DFT results

When an O atom (bonded to 3 In and 1 Ga; 2.59 Å from the defect) at an O vacancy holding one H (charge -1; as H on metal; the missing O was bonded to 2 In and 1 Zn; nearest metals Zn at 1.4 Å, Ga at 1.5 Å, In at 2.4 Å, Zn at 2.9 Å and Zn at 3.5 Å) in amorphous InGaZnO4 quenched at 3 K/ps is calculated with r²SCAN (remark: not checked against measurements; a learned potential made the glass; metals trap two of the electrons, and in HSE06 such forms are almost never as stable as charge +1; without the cell's charged background, about 0.2 eV higher per unit of positive charge; with the core hole its sign may differ), the initial-state O 1s binding-energy shift (relative to its element's mean in the defect-free film) is 0.07 eV and the initial-state O 1s binding-energy shift (relative to the same atom without the defect) is -0.24 eV.